First-principles data

## cubic cobalt disilicide (space group Fm-3m, #225), cleavage fracture on a (111) plane decorated with Ru_Co substitutional defects, fluorite prototype, 2.05 Ru/nm² or 1 per 4 primitive cells in the plane, uncharged cell, cleavage between planes with d = 1.53 Å, Si outermost on both fracture surfaces
r2SCAN+rVV10 on r2SCAN geometries results
remark: not checked against measurements
change in rigid work of separation per Ru atom relative to the pure crystal: -0.39 eV
ideal cleavage strength (rigid separation, estimated at the opening where the r2SCAN stress peaks): 30.5 GPa
relative change in peak traction compared with the pure crystal, estimated at the r2SCAN peak opening: -4.3 %